{"compound": "Zn3CdSe2Te2", "space_group": "Pm", "system": "P_Se (next to 1 Cd and 3 Zn), 1 out of 8", "method": "r2SCAN", "cell length a [Å]": 6.018, "cell parameter along the b axis [Å]": 4.175, "unit-cell edge length c [Å]": 8.483, "average distance from the dopant site to its 4 nearest neighbors [Å]": 2.358, "volume change per atom [%]": -1.165}
{"compound": "Pd", "space_group": "Fm-3m", "system": "(110) surface, 8.4 Å film", "observed": "work function 5.2 eV (single crystal, (110) face, photoemission)", "method": "LDA", "work function Φ [eV]": 5.19}
{"compound": "Hf2MgN3I", "space_group": "P4/mmm", "system": "(110) surface, film thickness 6.7 Å", "method": "PBE", "ionization energy [eV]": 4.85}
{"compound": "WNbS3Se", "space_group": "P3m1", "system": "As_S (site 3 of 3), 16.7% As doping", "method": "LDA (VWN)", "remark": "doubtful", "mean density of states in a window of roughly ±0.4 eV centred on EF [states/eV per atom]": 0.575}
{"compound": "GaBAl2As2Sb2", "space_group": "Cm", "method": "r2SCAN", "ΔEf [eV per atom]": -0.16}
{"compound": "Sn2Ga2Ni3", "space_group": "C2/m", "system": "(001) surface, film thickness 4.9 Å", "method": "LDA", "work function Φ [eV]": 4.52}
{"compound": "ZrHf2CN2", "space_group": "I4mm", "method": "PBEsol", "mean atomic volume [Å³/atom]": 11.8}
{"compound": "zinc-blende gallium bismide", "system": "(110) surface, film thickness 9.0 Å", "method": "PBEsol", "surface energy σ [J m⁻²]": 0.41}
{"compound": "CoMoSi", "system": "(110)-cut slab, roughly 8 angstroms thick, using the ordered phase's crystallographic axes", "method": "PBE", "electron affinity [eV]": 4.70}
{"compound": "C54 titanium disilicide", "system": "(001) surface, film thickness 4.3 Å", "method": "PBE", "surface energy σ [J m⁻²]": 1.82}
{"compound": "CdZnTe2", "space_group": "P-4m2", "method": "r2SCAN", "hole eff. mass (directional harmonic avg.) [m0]": 0.220}
{"compound": "Si3CGe2", "space_group": "Cm", "system": "neutral Ge-on-Si antisite (next to 1 C), 30-atom cell", "method": "PBE", "mean density of states in a window of roughly ±0.4 eV centred on EF [states/eV per atom]": 0.095}
{"compound": "B20 manganese monogermanide", "system": "(001) surface, film thickness 9.4 Å", "method": "rSCAN", "remark": "doubtful", "work function Φ [eV]": 4.43}
{"compound": "Ga6TeSe5", "system": "2D sheet", "method": "HSEsol", "remark": "doubtful", "electron affinity [eV]": 3.25}
{"compound": "PbRb4Cl6", "space_group": "R-3c", "method": "PET-MAD-S 1.6+D3(BJ) (machine-learned potential)", "elastic modulus C44 [GPa]": 11.97, "highest Gamma-point phonon wavenumber of the calculated cell [cm-1]": 215.6, "Hill-averaged Poisson ratio": 0.278, "longitudinal sound velocity vl (polycrystalline) [km s⁻¹]": 2.905, "transverse sound velocity vt of the polycrystalline aggregate [km s⁻¹]": 1.611, "Debye temperature derived from elastic moduli [K]": 166.6}
{"compound": "WCrCa2O8", "space_group": "I-4m2", "method": "r2SCAN", "ΔEf [eV per atom]": -2.68}
{"compound": "AgYMg", "space_group": "P31m", "method": "vdW-DF-C09", "mean density of states in a window of roughly ±0.4 eV centred on EF [states/eV per atom]": 0.862}
{"compound": "Ga4N3P", "space_group": "P3m1", "system": "neutral Ga vacancy (site 2 of 4), 32-atom cell, from the pure elements", "method": "PET-OMat-S (machine-learned potential)", "defect formation energy [eV]": 0.78}
{"compound": "MoWTa2P4", "space_group": "Amm2", "system": "C_i^0, 24 atoms/cell", "method": "PBEsol", "mean density of states in a window of roughly ±0.4 eV centred on EF [states/eV per atom]": 0.327}
{"compound": "Mo2WS6", "system": "Vac_W^0 in a sheet, 36 atoms/cell", "method": "PBEsol", "electron affinity [eV]": 5.50}
{"compound": "NbTaLiNaO6", "space_group": "R3", "system": "Nb_Na^0, 40 atoms/cell", "method": "PBEsol", "mean outward displacement of first-shell atoms from the defect site [Å]": -0.206, "displacement d_max of the most displaced host atom [Å]": 0.292}
{"compound": "InHg", "system": "(11-20)-cut slab, thickness ~7 Å, Pb replacing the outermost Hg atoms", "method": "LDA", "remark": "doubtful", "work function Φ [eV]": 4.11}
{"compound": "NiSbSe", "space_group": "P213", "system": "(001) surface, film thickness 6.0 Å", "method": "MACE-MPA-0 (machine-learned potential)", "surface energy σ [J m⁻²]": 0.47}
{"compound": "WSSe", "space_group": "R3m", "system": "2D sheet, 1L", "method": "PBE+D3(BJ)", "remark": "doubtful", "ionization energy [eV]": 5.02}
{"compound": "AlInB4N6", "space_group": "Cm", "system": "Si_B (site 2 of 4), 1 out of 12", "method": "PBEsol", "maximum spin magnetic moment on a single atom [μ_B]": 0.056}
{"compound": "brookite titanium(IV) oxide", "observed": "band gap 3.0 eV (brookite)", "method": "HSE06", "calculated bandgap [eV]": 3.89}
{"compound": "TiZr3Se8", "space_group": "Pmm2", "system": "2D sheet, 2 layers thick", "method": "r2SCAN", "remark": "doubtful", "electron affinity [eV]": 5.62}
{"compound": "TiSi2O6", "space_group": "C222", "method": "HSEsol", "calculated largest energy gap near the Fermi level [eV]": 5.938, "calculated highest occupied to lowest unoccupied eigenvalue gap [eV]": 5.938}
{"compound": "Mo3Ti2", "system": "(100)-cut slab, approx. thickness: 13 Å, orientation: {211} (parent cubic basis)", "method": "RPBE", "mean density of states in a window of roughly ±0.2 eV centred on EF [states/eV per atom]": 1.147}
{"compound": "CdAg", "space_group": "P-6m2", "system": "(11-20) surface, 9.0 Å film", "method": "PBEsol", "surface energy σ [J m⁻²]": 0.87}
{"compound": "InScYN3", "space_group": "Imm2", "method": "r2SCAN", "cell length a [Å]": 3.327, "cell parameter along the b axis [Å]": 4.727, "unit-cell edge length c [Å]": 9.892, "density [g/cm³]": 6.205, "average nearest-neighbor distance [Å]": 2.303, "shortest interatomic contact [Å]": 2.275}
{"compound": "TiWS2Te2", "space_group": "P-6m2", "system": "Se_Te, 1 out of 8", "method": "PET-OMat-S (machine-learned potential)", "remark": "doubtful: it includes the strain energy of another functional's geometry", "substitutional energy [eV]": -0.93}